First-principles data

We ran RPBE//rev-vdW-DF2 on the reaction Ni(dmap)2* → Ni(dmap)* + dmap* on Al/Ni-terminated NiAl(110) precovered with 1.8 dmap per nm² (1.64 nm² cell, dmap: 1-dimethylamino-2-propoxide) (remark: the layer rearranges into a higher form than its reference, and a lower one may exist; the search may have missed a lower arrangement of the layer; DFT didn't follow the whole path; the reactant is unbound in this method, so this means little) and found that its ETS − EIS, with the adsorbed reactant as initial state is 1.84 eV.